DFT results

When a neutral Nb vacancy (next to 12 Nb and 2 W) in Nb5W [Cmmm] (24-atom supercell, Nb-rich conditions) is calculated with r²SCAN, the formation enthalpy is 3.5 eV.

We ran r²SCAN on La4AgAu3 [Pm] and found that its formation enthalpy is -0.8 eV atom⁻¹.

When LiAg3Hg2Si2Se8 [P1] is calculated with PET-MAD-S 1.6 (machine-learned potential), the V/N is 25 Å³ per atom.

We ran PBEsol on a neutral Ba vacancy (18-fold site) in Ba3Hg10In [C2/m] (pure-element reservoirs, 28-atom supercell) and found that its formation enthalpy is 2.6 eV.

We ran PBEsol on Fe substituting for Mn in cubic perovskite TlMnCl3 [Pm-3m] (1 in 6) and found that its total magnetic moment per cell is 1 μ_B and its largest local spin magnetic moment μ_spin is 4.261 μ_B.

When the (11-20) surface of Zr2Se [P63/mmc] (5.2 Å thick film) is calculated with r²SCAN+SOC, the calculated Eg is 0.0 eV.

We ran HSE06 on a (110)-oriented slab of SrMnZrN3 (around 9 Å in thickness, indices relative to the ordered structure's axes, outermost Sr exchanged for Ca) and found that its calculated Eg is 1.0 eV.

When As substituting for Mg in bridgmanite (MgSiO3) [Pnma] (1 in 8) is calculated with WC, the calculated width of the largest electronic gap close to EF is 2.717 eV and the calculated occupied-unoccupied gap is 0.790 eV. Measurements on undoped MgSiO3 (enstatite, Pbca) find a band gap of 8.8 eV (300 K, normal-incidence specular reflectance).

We ran r²SCAN+rVV10 on Pb2Bi2S5 [P-3m1] and found that its a-axis length is 4.091 Å, its c is 16.25 Å, its crystal density is 6.997 g/cm^3, its mean NN distance is 2.853 Å and its mean interlayer distance is 16.25 Å. Experiment gives Pb2Bi2S5 (cosalite, Pnma) a density of 7.17 g/cm³ (calculated from lattice parameters).

When the (0 1 0) surface of Rb3LaCl6 [C2/m] (8.0 Å thick film) is calculated with AM05 (remark: doubtful: it includes the strain energy of another functional's geometry), the surface energy σ is 0.1 J m⁻².

We ran AM05 on the (11-20) surface of NiAs-type TiS (11.2 Å thick film) and found that its vacuum work function is 3.7 eV.

When A15 V3Pd [Pm-3n] is calculated with BEEF-vdW, the mean density of states in a window of roughly ±0.4 eV centred on EF is 1.376 states/eV per atom.

We ran optB88-vdW on the (0 0 1) surface of ZrB12 [Fm-3m] (11.0 Å thick film) and found that its mean density of states in a window of roughly ±0.2 eV centred on EF is 0.164 states/eV per atom.

We ran r²SCAN on Cu at the Au position in PtAuGa2 [P-3m1] (site fraction 1/9) and found that its a-axis length is 3.912 Å, its c is 5.361 Å, its average nearest-neighbor distance at the 8-coordinate dopant site is 2.612 Å and its relative change in volume per atom is -0.944 %.

We ran PBEsol on Ge at the Pb position in Sr4HgPb2 [R-3m] (site fraction 1/8) and found that its energy of substitution is 0.1 eV.

When MgI2 [P3m1] is calculated with HSE06+D3, the me* is 0.52 m₀.

When a (100) film of Zn2Ge3O8 (about 10 Å thick (on the ordered crystal's own axes), with Cu for the outermost Zn) is calculated with HSE06, the largest local spin magnetic moment μ_spin is 0.757 μ_B.

When the (10-10) surface of TiMoSi [P-62m] (17.8 Å film) is calculated with HSE12s, the vacuum work function is 4.3 eV.

We ran HSE06 on a neutral Sb vacancy (site 1 of 2) in a sheet of Sb3Se4 (28-atom supercell, Sb-rich conditions) (remark: doubtful: it includes the strain energy of another functional's geometry) and found that its formation enthalpy is -1.3 eV.

When Mn at the Cd position in rock-salt CdSe (site fraction 1/16) is calculated with PBEsol, the mean density of states in a window of roughly ±0.4 eV centred on EF is 0.219 states/eV per atom, the spin polarization near the Fermi level is 34.13 %, the total magnetic moment per cell is 4.451 μ_B and the largest local spin magnetic moment μ_spin is 4.013 μ_B.

When a neutral Sc vacancy (6-fold site) in Sc6InS4 [P21/m] (calculated in a cell of 44 atoms) is calculated with r²SCAN, the mean density of states in a window of roughly ±0.4 eV centred on EF is 0.517 states/eV per atom.

We ran rVV10 on N at the Se position in 2Ha-TaSe2 (site fraction 1/16) and found that its mean density of states in a window of roughly ±0.4 eV centred on EF is 0.648 states/eV per atom.

When Ni at the Rh position in Nb2IrRh [P4/mmm] (25% Ni doping) is calculated with BLYP, the mean density of states in a window of roughly ±0.4 eV centred on EF is 0.842 states/eV per atom.

We ran r²SCAN on the (11-20) surface of Rh3Co4 [R-3m] (3.9 Å thick film) and found that its mean NN distance is 2.400 Å, its height difference between the highest and lowest nuclei in the film is 2.601 Å and its minimum atomic pair distance r_min is 2.210 Å.